Computed values

| crystal | symmetry | case | method | remark | result | experiment |
|---|---|---|---|---|---|---|
| Pd4Ag3 | Immm | (110) surface, slab: large | RPBE | - | RPBE adsorption energy of H -0.38 eV; RPBE adsorption energy of S -0.899 eV; RPBE adsorption energy difference E_ads(H) − E_ads(S) 0.51 eV | - |
| HgAg2GeTe3S | Cm, monoclinic | - | r2SCAN+rVV10 | - | V/N 29.0 Å³ per atom | - |
| AlHg2CuSe4 | I-4, tetragonal | (1 1 0) surface plane | DFT-r2SCAN | perhaps lowered by a distortion | specific surface energy 0.44 J/m² | - |
| Zr2ZnSb3 | P-4m2 | - | DFT-r2SCAN | - | minimum site-exchange energy of two unlike atoms 0.95 eV | - |
| Ti4N | Pmna, orthorhombic | (0 1 0) surface plane | DFT-r2SCAN | on (010), next to Ti | activation barrier Ea for H2O(ads) dissociation calculated with the r2SCAN functional 0.17 eV; r2SCAN final-state (FS) energy of H2O split into neighbouring adsorbates -3.66 eV; transition-state energy ETS for dissociative adsorption of H2O (r²SCAN) -1.071 eV | - |
| Cu3GdPb2Sr2O8 | P4/mmm, tetragonal | - | DFT-r2SCAN | - | V/N 14.4 Å³ per atom | - |
| YMnCo3B | P6/mmm | - | DFT-r2SCAN | - | mass density 7.09 g/cm³; energy relative to competing phases 57 meV/atom; atomization energy per atom 4.88 eV/atom; DOS at EF 0.61 per eV per atom | - |
| TaYGe | P4/nmm, tetragonal | - | DFT (LDA) | - | maximum atomic magnetic moment μ_max 0.10 Bohr magnetons; saturation magnetisation μ_0M_s 0.06 T; Fermi-level spin polarization magnitude 5 %; FM stabilisation energy against the most favourable competing order 5 meV per magnetic atom | - |
| Bi4In4Ba3 | C2/m, monoclinic | neutral V_In center, In-rich | r2SCAN+rVV10 | - | E_f 1.79 eV | - |
| MnCo7Sr16Te8O48 | P-1, triclinic | - | r2SCAN+U | the magnetic order is undecided | maximum atomic magnetic moment μ_max 4.17 Bohr magnetons; saturation magnetisation μ_0M_s 0.02 T; FM stabilisation energy against the most favourable competing order -16 meV per magnetic atom | - |
| Ba | Im-3m, cubic | - | DFT-r2SCAN | - | incompressibility 8 GPa | bulk modulus 9.575 GPa (bcc, adiabatic) |
| V8CrCa7O16 | P1, triclinic | - | DFT-HSE06 | - | V/N 11.4 Å³ per atom | - |